First-principles data

According to r2SCAN+U, Ra2UZrO6 in Fm-3m has a total magnetic moment per atom of 0.0 μ_B/atom.
According to r2SCAN+rVV10, KHg2SnBr8 in P-1 has a total magnetic moment per atom of 0.0 μ_B/atom.
At the r2SCAN+rVV10 level, Rb3K3PuBr8 in R-3m shows a total magnetic moment per atom of 0.0 μ_B/atom.
According to DFT (r2SCAN), MnPt5Ge in P4/mmm has a total magnetic moment per atom of 0.6 μ_B/atom.
According to DFT (r2SCAN), Hf4TiCu in P4/mmm has a total magnetic moment per atom of 0.0 μ_B/atom.
According to DFT (r2SCAN), Pa2C2S in C2/c has a total magnetic moment per atom of 0.0 μ_B/atom.
According to r2SCAN+U, RbNpO3 in Pm-3m has a total magnetic moment per atom of 0.0 μ_B/atom.
At the DFT (r2SCAN) level, Mn6Co5Ru in Immm shows a total magnetic moment per atom of 1.9 μ_B/atom.
According to r2SCAN+rVV10, Na2PaTe3 in C2/m has a total magnetic moment per atom of 0.0 μ_B/atom.
At the r2SCAN+U level, RbPb2PuCl8 in P-1 shows a total magnetic moment per atom of 0.4 μ_B/atom.
At the DFT (r2SCAN) level, henmilite Ca2Cu[B(OH)4]2(OH)4 in P-1 shows a total magnetic moment per atom of 0.0 μ_B/atom.
According to DFT (r2SCAN), CaCu3O4 in Cmmm has a total magnetic moment per atom of 0.0 μ_B/atom.